formula & symmetry & case & method & remark & result & experiment \\
\hline
PbNd6Ge2S14 & P3 & interstitial H & r²SCAN, against HSE06's band edges & 4f levels left out & donor ionisation energy (E$_C$ − E$_D$) 0.91 eV; acceptor level position above E$_v$ 0.98 eV; trap depth of the deepest defect level, relative to the nearest band edge 0.91 eV; formation energy of interstitial H⁺ with the Fermi level at the valence band maximum 0.51 eV & - \\
BaZn$_3$O$_4$ & Ama2 & - & r²SCAN+rVV10 & - & atomic volume 14.3 Å³/atom & - \\
HoNi6Pt24Pb & #123 & - & r²SCAN & - & density 18.66 g cm⁻³; decomposition energy ΔE$_d$ (compound minus competing phases) 48 meV per atom; DOS at the Fermi level 0.98 per eV per atom & - \\
NaCl-type HoTe & - & - & r²SCAN+rVV10 & - & ΔH$_f$ -1.50 eV per atom & - \\
CsNi$_{12}$CuZn$_9$As$_2$ & P4/mmm & - & r²SCAN & - & ΔH$_f$ -0.26 eV per atom & - \\
ZnSe & P$\bar{3}$m1 & - & r²SCAN+rVV10 & - & ΔH$_f$ -0.71 eV per atom & ZnSe (F-43m): formation enthalpy = -159.1 kJ/mol (298 K) \\
Sr$_7$Ag$_{24}$BeF$_{48}$ & P1 & - & HSE06 & - & theoretical band gap 0.60 eV & - \\
HfRh & Pm-3m & - & r²SCAN & - & bulk elastic modulus 190 GPa & - \\
SrCu & P6$_3$/mmc & - & r²SCAN & - & density 4.02 g cm⁻³; atomisation energy per atom 2.92 eV per atom; DOS at the Fermi level 0.506 per eV per atom & - \\
HfWC$_2$ & P6$_3$/mmc & - & r²SCAN & - & shear elastic modulus 227 GPa; modulus of elasticity in tension 549 GPa & - \\
(010) InSn$_4$Bi surface & C2/m & - & RPBE & perhaps lowered by a distortion & surface energy per unit area 0.18 J m-2 & - \\
CuNiPtTe3 & C2/m & (001) surface, no spin & r²SCAN+rVV10 & - & surface energy per unit area 0.26 J m-2 & - \\
CaYNi2Ga2 & P4mm & - & PBEsol & - & ΔH$_f$ -0.51 eV per atom & - \\
AgC$_2$O$_2$ & P2$_1$/c & - & r²SCAN+rVV10 & - & theoretical minimum vertical gap between the valence and conduction bands 1.73 eV & - \\
PdHf7O16 & P1 & - & HSE06 & - & theoretical band gap including spin-orbit coupling 2.90 eV & - \\
Sn$_3$Sb$_2$Te$_3$ & R3m & - & r²SCAN+rVV10 & - & atomic volume 32.0 Å³/atom & - \\